{"formula": "NiO4Y2", "sg": "Cmce, #64", "xc": "r2SCAN", "net moment [μB per atom]": 0.00}
{"formula": "AlB2-type chromium diboride", "case": "-1% uniaxial strain parallel to [0001]", "xc": "LDA", "net moment [μB per atom]": 0.00}